Simulation summary

Compound & Space group & Case & Functional & Remark & Result \\
\hline
4H-SiC & - & chlorine–arsenic complex (Cl_C–As_Si), hh configuration (C at an h site, Si at an h site), magnetic moment 0 μB in charge state 0 and 1 μB in charge state -1 & HISS & depends on the cell's size; such values missed their lab check & relaxation energy (charge 0, from the geometry of charge -1) 0.78 eV; Huang Rhys factor (charge 0, from the geometry of charge -1) 13; effective phonon energy (charge 0, along the 0/-1 configuration coordinate) 56 meV; relaxation energy (charge -1, from the geometry of charge 0) 0.54 eV; Huang Rhys factor (charge -1, from the geometry of charge 0) 10; effective phonon energy (charge -1, along the 0/-1 configuration coordinate) 49 meV \\
monoclinic HfO₂ & - & titanium–magnesium complex (Ti_Hf–Mg_Hf), net spin moment: 0 μB for charge 0, 1 μB for charge -1, metastable defect configuration for charge -1 & HSE06 hybrid DFT & one charge is never the lowest (negative U); such values missed their lab check & relaxation energy (charge 0, from the geometry of charge -1) 1.10 eV; Huang Rhys factor (charge 0, from the geometry of charge -1) 19; effective phonon energy (charge 0, along the 0/-1 configuration coordinate) 51 meV; relaxation energy (charge -1, from the geometry of charge 0) 1.13 eV; Huang Rhys factor (charge -1, from the geometry of charge 0) 20; effective phonon energy (charge -1, along the 0/-1 configuration coordinate) 49 meV \\
α-quartz SiO₂ & P3₂21 & vacancy–germanium complex (V_O–Ge_Si), net spin moment: 1 μB for charge +1, 0 μB for charge 0, metastable defect configuration for charge 0 & DD-r2SCAN & one charge is never the lowest (negative U); such values missed their lab check & relaxation energy (charge +1, from the geometry of charge 0) 1.53 eV; Huang Rhys factor (charge +1, from the geometry of charge 0) 44; effective phonon energy (charge +1, along the +1/0 configuration coordinate) 29 meV; relaxation energy (charge 0, from the geometry of charge +1) 1.64 eV; Huang Rhys factor (charge 0, from the geometry of charge +1) 44; effective phonon energy (charge 0, along the +1/0 configuration coordinate) 32 meV \\
zinc-blende GaAs & F-43m & O on As's site next to a vacancy of As, net spin 1 μB at charge +1 and 0 μB at charge 0, in a metastable form at charge +1 & HSE06 hybrid DFT & one charge is never the lowest (negative U); such values missed their lab check & relaxation energy (charge 0, from the geometry of charge +1) 0.37 eV \\